compound  space group  case  functional  remark  E_surf [J m⁻²]
ScY2Ge2  P4/mbm, No. 127  (100)-oriented surface, thickness t = 10.9 Å  vdW-DF3-opt1  doubtful: it includes the strain energy of another functional's geometry  1.67
SnAlTi4C2  P-6m2, No. 187  (11-20)-oriented surface, thickness t = 7.7 Å  DFT (LDA)  doubtful: it includes the strain energy of another functional's geometry  2.61
CdBa2  I4/mmm, No. 139  (110)-oriented surface, thickness t = 11.9 Å  hybrid DFT (HSE06)  doubtful: it includes the strain energy of another functional's geometry  0.36
Rh2BaB2  I4/mmm, No. 139  (101)-oriented surface, thickness t = 3.7 Å  HISS+SOC  doubtful: it includes the strain energy of another functional's geometry  1.47
Nb2W2Mo3  C2/m  (001) surface, 14.1 Å film  DFT (r2SCAN)  -  3.51
Mo4W2Nb  I4mm, No. 107  (100)-oriented surface, thickness t = 7.9 Å  hybrid DFT (HSE06)  doubtful: it includes the strain energy of another functional's geometry  3.98
CoCu2Al  C2/m  (010) surface, 5.4 Å film  PET-OMat-S (machine-learned potential)  -  1.92
ordered Na0.8Li0.2I  Immm, No. 71  (100)-oriented surface, thickness t = 8.9 Å  DFT (PBEsol)  -  0.21
In2CuAsS2  I-4m2, No. 119  (100)-oriented surface, thickness t = 4.1 Å  r2SCAN+D3(BJ)  -  0.54
ScBi3O6  P21/c  (010) surface, 6.2 Å film  r2SCAN+rVV10  -  0.73
CuTiHf  P4/nmm, No. 129  (110)-oriented surface, thickness t = 4.3 Å  hybrid DFT (HSE06)  doubtful: it includes the strain energy of another functional's geometry  2.04
Pd3Pt4Ir  I4/mmm, No. 139  (100)-oriented surface, thickness t = 9.7 Å  DFT (r2SCAN)  -  2.10
chromium diarsenide  Cmc2_1, No. 36  (100)-oriented surface, thickness t = 9.1 Å  DFT (r2SCAN)  -  0.58
AlPt2Y  P6_3/mmc, No. 194  (10-10)-oriented surface, thickness t = 11.2 Å  DFT (LDA)  doubtful: it includes the strain energy of another functional's geometry  2.27
Al5In  P4/mmm, No. 123  (110)-oriented surface, thickness t = 10.4 Å  SevenNet-0 (machine-learned potential)  -  0.48
FrNaH2  P4/nmm  (100) surface, 9.0 Å film  DFT (r2SCAN)  -  0.23